Simulation summary

According to r2SCAN meta-GGA, monoclinic InGa2Al2P5 (Cm) has an atomic volume of 21.3 Å³/atom.
According to optB88-vdW, PtCoOSe (R3m) (+1.5% uniaxial strain along [1-100]) has an atomic volume of 14.3 Å³/atom.
At the HSE06@PBE level, rhombohedral Li2BiNbO6 (R3) ([0001] axis strained uniaxially by +0.5%) shows a calculated band gap of 3.06 eV.
At the DFT (PBE) level, orthorhombic MoMn (Cmmm) shows an enthalpy of formation of 0.12 eV per atom.
At the vdW-DF-cx level, tetragonal ZrNbCN (P4/mmm) ([001] axis strained uniaxially by -0.5%) (remark: without LO-TO splitting) shows an ω_max(Γ) of 597 cm^-1.
According to DFT-LDA, Zr2N2S (P63/mmc) (-1.5% uniaxial strain along [1-100]) has an average lateral strain of 0.523 %.
According to r2SCAN meta-GGA, hcp Cu (P63/mmc) has a near-Fermi-level density of states (DOS, window half-width ≈ 0.2 eV) of 0.309 states/eV per atom, an average Fermi velocity of 10.11 10⁵ m/s, a Hill shear modulus of 56.53 GPa, a Young's modulus (Voigt–Reuss–Hill average) of 151.8 GPa, a C11 of 243.4 GPa and a C12 of 137.8 GPa. In experiments on Cu (fcc, Fm-3m), the shear modulus is 46 GPa and the Young's modulus is 120 GPa.
According to DFT (PBEsol), a 2D sheet of Hf2Te3S3 (+1% in-plane biaxial strain) has a work function of 4.66 eV.